Simulation summary

BaPd6As2 in P4/mmm by r²SCAN => colour CIELAB (L*) 82, colour CIELAB (a*) -4, colour CIELAB (b*) 6, colour CIELAB (C*) 7
ScPdPtAg in No. 47 by r²SCAN => colour CIELAB (L*) 83, colour CIELAB (a*) 0.00, colour CIELAB (b*) 0.00, colour CIELAB (C*) 1
GdFe4P12 in No. 204 by r²SCAN => colour CIELAB (L*) 74, colour CIELAB (a*) -1, colour CIELAB (b*) 1, colour CIELAB (C*) 2
Zr6Rh5Ir in No. 71 by r²SCAN => colour CIELAB (L*) 71, colour CIELAB (a*) 8, colour CIELAB (b*) 6, colour CIELAB (C*) 10
ordered Mg0.75Zn0.25Pd3 in No. 123 by r²SCAN => colour CIELAB (L*) 81, colour CIELAB (a*) 1, colour CIELAB (b*) -2, colour CIELAB (C*) 2
TiNi3 in No. 194 by r²SCAN => colour CIELAB (L*) 84, colour CIELAB (a*) 0.00, colour CIELAB (b*) 0.00, colour CIELAB (C*) 0.00
Rh2Zn3Ga2 in No. 12 by r²SCAN => colour CIELAB (L*) 73, colour CIELAB (a*) 1, colour CIELAB (b*) -2, colour CIELAB (C*) 2
Y2PdAg6 in No. 12 by r²SCAN => colour CIELAB (L*) 77, colour CIELAB (a*) 2, colour CIELAB (b*) 4, colour CIELAB (C*) 5
YNi2As2 in No. 129 by r²SCAN => colour CIELAB (L*) 76, colour CIELAB (a*) -3, colour CIELAB (b*) 1, colour CIELAB (C*) 3
Sr2LaAl2Sb4 in No. 12 by r2SCAN+rVV10 => colour CIELAB (L*) 68, colour CIELAB (a*) 4, colour CIELAB (b*) -5, colour CIELAB (C*) 7
BaPdZn2Ga in Imm2 by r²SCAN => colour CIELAB (L*) 82, colour CIELAB (a*) 3, colour CIELAB (b*) 6, colour CIELAB (C*) 6
MgZr2Co2 in No. 127 by r²SCAN => colour CIELAB (L*) 78, colour CIELAB (a*) 2, colour CIELAB (b*) 2, colour CIELAB (C*) 3
Ba2Au4BiSb3 in No. 115 by r2SCAN+rVV10 => colour CIELAB (L*) 76, colour CIELAB (a*) 0.00, colour CIELAB (b*) 1, colour CIELAB (C*) 1
Ti6CO2 in Pnnm by r²SCAN => colour CIELAB (L*) 75, colour CIELAB (a*) -1, colour CIELAB (b*) 2, colour CIELAB (C*) 2
ZrPdZn2 in Cmcm by r²SCAN => colour CIELAB (L*) 79, colour CIELAB (a*) -2, colour CIELAB (b*) 3, colour CIELAB (C*) 3
Ti2Mn3Al in No. 194 by r²SCAN => colour CIELAB (L*) 80, colour CIELAB (a*) 0.00, colour CIELAB (b*) 4, colour CIELAB (C*) 4